Crystal  Symmetry  Functional  Result
trigonal BiMgIO6  P312  r2SCAN  rms displacement at 298 K (Bi, c) 0.076 Å; rms displacement at 298 K (Bi, perpendicular to c) 0.078 Å; rms displacement at 298 K (Mg, c) 0.090 Å; rms displacement at 298 K (Mg, perpendicular to c) 0.070 Å; rms displacement at 298 K (I, c) 0.065 Å; rms displacement at 298 K (I, perpendicular to c) 0.057 Å
monoclinic ordered Cd0.5Zn0.5Te0.25Se0.75  C2  r²SCAN+rVV10  rms displacement at 298 K (Te, a) 0.120 Å; rms displacement at 298 K (Te, b) 0.114 Å; rms displacement at 298 K (Te, c) 0.113 Å; rms displacement at 298 K (Se, a) 0.112 Å; rms displacement at 298 K (Se, b) 0.113 Å; rms displacement at 298 K (Se, c) 0.112 Å
monoclinic Ag2HgSiTe2Se2  C2  r²SCAN+rVV10  rms displacement at 298 K (Si, a) 0.117 Å; rms displacement at 298 K (Si, b) 0.114 Å; rms displacement at 298 K (Si, c) 0.117 Å; rms displacement at 298 K (Te, a) 0.150 Å; rms displacement at 298 K (Te, b) 0.159 Å; rms displacement at 298 K (Te, c) 0.168 Å
monoclinic SrZrGe2O7  C2  r2SCAN  rms displacement at 298 K (Sr, a) 0.097 Å; rms displacement at 298 K (Sr, b) 0.076 Å; rms displacement at 298 K (Sr, c) 0.132 Å; rms displacement at 298 K (Zr, a) 0.063 Å; rms displacement at 298 K (Zr, b) 0.065 Å; rms displacement at 298 K (Zr, c) 0.066 Å
FePO4·H2O  C2/c  r²SCAN+U  rms displacement at 298 K (P, a) 0.063 Å; rms displacement at 298 K (P, b) 0.067 Å; rms displacement at 298 K (P, c) 0.070 Å; rms displacement at 298 K (O, a) 0.083 Å; rms displacement at 298 K (O, b) 0.093 Å; rms displacement at 298 K (O, c) 0.094 Å
monoclinic HgC4N2H4Cl2  C2/m  r²SCAN+rVV10  rms displacement at 298 K (Cl, a) 0.160 Å; rms displacement at 298 K (Cl, b) 0.185 Å; rms displacement at 298 K (Cl, c) 0.173 Å
monoclinic AgMgInSe3  Cm  r²SCAN+rVV10  rms displacement at 298 K (Ag, a) 0.196 Å; rms displacement at 298 K (Ag, b) 0.215 Å; rms displacement at 298 K (Ag, c) 0.198 Å; rms displacement at 298 K (Mg, a) 0.139 Å; rms displacement at 298 K (Mg, b) 0.139 Å; rms displacement at 298 K (Mg, c) 0.139 Å
monoclinic AuGaS2  Cc  r2SCAN  rms displacement at 298 K (S, a) 0.102 Å; rms displacement at 298 K (S, b) 0.110 Å; rms displacement at 298 K (S, c) 0.115 Å
orthorhombic InAlS3  Cmc21  r²SCAN+rVV10  rms displacement at 298 K (In, a) 0.094 Å; rms displacement at 298 K (In, b) 0.149 Å; rms displacement at 298 K (In, c) 0.086 Å; rms displacement at 298 K (Al, a) 0.102 Å; rms displacement at 298 K (Al, b) 0.108 Å; rms displacement at 298 K (Al, c) 0.096 Å
tetragonal CuIn2AsS2  I-4m2  r2SCAN  rms displacement at 298 K (Cu, c) 0.152 Å; rms displacement at 298 K (Cu, perpendicular to c) 0.139 Å; rms displacement at 298 K (In, c) 0.117 Å; rms displacement at 298 K (In, perpendicular to c) 0.114 Å; rms displacement at 298 K (As, c) 0.106 Å; rms displacement at 298 K (As, perpendicular to c) 0.115 Å
trigonal SrTaAsO6  P312  r2SCAN  rms displacement at 298 K (O, c) 0.092 Å; rms displacement at 298 K (O, perpendicular to c) 0.084 Å
triclinic MgGaAlTeSe3  P1  r²SCAN+rVV10  rms displacement at 298 K (Mg, a) 0.121 Å; rms displacement at 298 K (Mg, b) 0.116 Å; rms displacement at 298 K (Mg, c) 0.126 Å; rms displacement at 298 K (Ga, a) 0.107 Å; rms displacement at 298 K (Ga, b) 0.107 Å; rms displacement at 298 K (Ga, c) 0.106 Å
CuCd2GaS4  Cm  r2SCAN  rms displacement at 298 K (Ga, a) 0.099 Å; rms displacement at 298 K (Ga, b) 0.103 Å; rms displacement at 298 K (Ga, c) 0.104 Å; rms displacement at 298 K (S, a) 0.106 Å; rms displacement at 298 K (S, b) 0.111 Å; rms displacement at 298 K (S, c) 0.113 Å
orthorhombic ordered MgTe0.75S0.25  Pmm2  r²SCAN+rVV10  rms displacement at 298 K (S, a) 0.115 Å; rms displacement at 298 K (S, b) 0.117 Å; rms displacement at 298 K (S, c) 0.122 Å
monoclinic SnV4O12  C2  r2SCAN  rms displacement at 298 K (Sn, a) 0.079 Å; rms displacement at 298 K (Sn, b) 0.091 Å; rms displacement at 298 K (Sn, c) 0.104 Å; rms displacement at 298 K (V, a) 0.106 Å; rms displacement at 298 K (V, b) 0.118 Å; rms displacement at 298 K (V, c) 0.089 Å
triclinic NiIn2Se4  P1  r²SCAN+rVV10  rms displacement at 298 K (Ni, a) 0.119 Å; rms displacement at 298 K (Ni, b) 0.125 Å; rms displacement at 298 K (Ni, c) 0.116 Å; rms displacement at 298 K (In, a) 0.122 Å; rms displacement at 298 K (In, b) 0.121 Å; rms displacement at 298 K (In, c) 0.117 Å